With DFT (r2SCAN), we obtain for Ir2In5 [C2/c] a nearest-neighbour bond length d(Ir–In) of 2.68 angstrom.

With DFT (r2SCAN), we obtain for VW [No. 221] a 3d orbital population per V atom (occupied states) of 3.9, a normalized first moment of the occupied V 3d projected density of states about E_F of -1.59 eV, a 5d orbital population per W atom (occupied states) of 5.0 and a normalized first moment of the occupied W 5d projected density of states about E_F of -2.16 eV.

With DFT (r2SCAN), we obtain for DyMnCu4P3 [Pnma] a normalized first moment of the occupied P 3p projected density of states about E_F of -4.68 eV.

With DFT (r2SCAN), we obtain for Sc6As2S [No. 12] a magnitude of C_Q(S) of 2.92 MHz and a highest pure quadrupole resonance frequency of sulfur of 1.51 MHz.

With DFT (r2SCAN), we obtain for RbCrO3Cl [P21/c] a Pugh's ratio B/G of 1.90, a speed of longitudinal sound waves of 2.97 km s⁻¹, a transverse acoustic velocity of 1.65 km s⁻¹, a mean sound velocity v_m of 1.84 km s⁻¹, a T_Debye of 200 K and a minimum phonon thermal conductivity of 0.47 W/(m·K).

With r2SCAN+rVV10, we obtain for C28H46Mn [No. 2] a volume per atom of 7.8 Å³ per atom.

Calculations on La5PdAg4 [P4/mmm] with DFT (r2SCAN) yield a nearest-neighbour bond length d(La–Pd) of 3.19 angstrom and a nearest-neighbour bond length d(La–Ag) of 3.28 angstrom.

Calculations on SrCrPa2O8 [No. 65] with DFT (r2SCAN) yield a ΔH_f of -3.21 eV/atom.

Calculations on Sr2CoTiO6 [No. 225] with hybrid DFT (HSE06) yield a calculated band gap E_g of 1.92 eV.

With DFT (r2SCAN), we obtain for La2CuAu4Ga3 [No. 115] a nearest-neighbour bond length d(Au–Ga) of 2.51 angstrom, a nearest-neighbour bond length d(Cu–Au) of 2.57 angstrom and a nearest-neighbour bond length d(La–Cu) of 3.34 angstrom.

Calculations on Ba2MgGa2 [No. 71] with DFT (r2SCAN) yield a nearest-neighbour bond length d(Mg–Ga) of 2.69 angstrom and a distance between nearest barium atoms of 3.61 angstrom.

Calculations on YIn2CrS6 [No. 146] with DFT (r2SCAN) yield a Pugh's ratio B/G of 2.44, a speed of longitudinal sound waves of 5.49 km s⁻¹, a transverse acoustic velocity of 2.83 km s⁻¹, a mean sound velocity v_m of 3.16 km s⁻¹, a T_Debye of 338 K and a minimum phonon thermal conductivity of 0.80 W/(m·K).